crystal & space group & case & functional & remark & result \\
\hline
HfMoN$_{2}$(11$\bar{2}$0) & No. 187 & 7.4 Å film & PBEsol & - & mean nearest-neighbour distance 2.092 Å; vertical distance between the film's topmost and bottommost nuclei 6.029 Å; shortest interatomic distance 2.016 Å \\
Hf2Si3C5 & P3m1 & - & HSE06@PBE & - & calculated max. energy gap near E$_{F}$ 2.059 eV; calculated E$_{LUMO}$ − E$_{HOMO}$ 2.059 eV \\
TaC & No. 186 & P$_\text{Ta}$ (site 2 of 2), 1 in 16 & vdW-DF-cx & - & near-Fermi-level density of states (DOS, window half-width ≈ 0.4 eV) 0.349 states/eV per atom \\
Be$_{5}$Fe$_{2}$Al$_{4}$ & No. 12 & Li$_\text{Be}$ (site 3 of 3), 1 in 15 & PBE & - & near-Fermi-level density of states (DOS, window half-width ≈ 0.4 eV) 0.394 states/eV per atom \\
Sn3SSe5 & Cm & - & r2SCAN+rVV10 & doubtful: it includes the strain energy of another functional's geometry & formation energy from the elements -0.5 eV per atom \\
tetragonal BaO$_{2}$(001) & - & 6.9 Å film & HSE06@PBE & - & E$_{vac}$ − E$_{VBM}$ 5.7 eV \\
Ge$_{3}$Si$_{3}$N$_{8}$ & No. 166 & neutral v$_\text{Ge}$ (4-fold site), 28-atom cell & PBEsol & - & mean outward relaxation of the nearest neighbours around the defect 0.163 Å; maximum host-atom displacement 0.177 Å \\
Zn$_{5}$S$_{4}$Se(010) & No. 8 & 3.8 Å film & PET-OMAD-S (machine-learned potential) & - & E$_{surf}$ 0.4 J/m² \\